Calculated properties

With r²SCAN+rVV10, we obtain for tetragonal Tl2ZnGeTe4 (space group I-42m) a net magnetic moment of 0.00 μB per atom. With DFT (r2SCAN), we obtain for monoclinic Cu2Ga2TeS3 (space group C2) a net magnetic moment of 0.00 μB per atom. With r²SCAN+rVV10, we obtain for K2Na2OBr2 (space group I4/mmm) a net magnetic moment of 0.00 μB per atom. With DFT (r2SCAN), we obtain for tetragonal RhNbO4 (space group I4_1md) a net magnetic moment of 0.00 μB per atom. Calculations on rhombohedral NaBiF6 (sodium hexafluorobismuthate) (space group R-3) with r²SCAN+rVV10 yield a net magnetic moment of 0.00 μB per atom. With r²SCAN+rVV10, we obtain for spinel Y2MgSe4 a net magnetic moment of 0.00 μB per atom. Calculations on K2Ti4O9 (space group C2/m) with DFT (r2SCAN) yield a net magnetic moment of 0.00 μB per atom. Calculations on triclinic Ga7MoSi8O28 (space group P1) with DFT (r2SCAN) (remark: the magnetic order is undecided) yield a net magnetic moment of 0.07 μB per atom. Calculations on rhombohedral Sc3SbO6 (space group R-3) with DFT (r2SCAN) yield a net magnetic moment of 0.00 μB per atom. With DFT (r2SCAN), we obtain for tetragonal LiTi4N5 (space group I4/m) a net magnetic moment of 0.00 μB per atom. Calculations on orthorhombic V2Al (space group Fmmm) with DFT (r2SCAN) (remark: the magnetic order is undecided) yield a net magnetic moment of 0.00 μB per atom. With DFT (r2SCAN), we obtain for orthorhombic LiGe3P3 (space group Pbam) a net magnetic moment of 0.00 μB per atom. With r²SCANh, we obtain for orthorhombic In3AsS2 (space group Pmma) a net magnetic moment of 0.00 μB per atom. With HSE06+D3, we obtain for β-SnS (space group Cmcm) a net magnetic moment of 0.00 μB per atom. Calculations on monoclinic Nd2BC (space group C2/m) with r²SCAN+D4 (remark: 4f moments left out) yield a net magnetic moment of 0.00 μB per atom. With r²SCAN+rVV10, we obtain for SrPd5 (space group P6/mmm) a net magnetic moment of 0.00 μB per atom. With r²SCAN+rVV10, we obtain for monoclinic Pt3Bi4Te2 (space group P2_1) a net magnetic moment of 0.00 μB per atom. With DFT (r2SCAN), we obtain for monoclinic BaSr5O6 (space group C2/m) a net magnetic moment of 0.00 μB per atom. Calculations on CsLaW2O8 (space group C2/c) with hybrid DFT (HSE06) yield a net magnetic moment of 0.00 μB per atom. With DFT (r2SCAN), we obtain for cubic PdSi (palladium monosilicide) (space group P2_13) a net magnetic moment of 0.00 μB per atom. Calculations on triclinic NaLiMn2Fe4(PO4)6 (space group P1) with r²SCAN+U yield a net magnetic moment of 0.00 μB per atom. Calculations on NaNbO2 (space group P63/mmc) with DFT (r2SCAN) yield a net magnetic moment of 0.00 μB per atom. With r²SCAN+rVV10, we obtain for orthorhombic RbGaGeAs4 (space group Pnma) a net magnetic moment of 0.00 μB per atom. With hybrid DFT (HSE06), we obtain for triclinic BeFe8Ga7Te8O48 (space group P1) (remark: the magnetic order is undecided) a net magnetic moment of 0.01 μB per atom.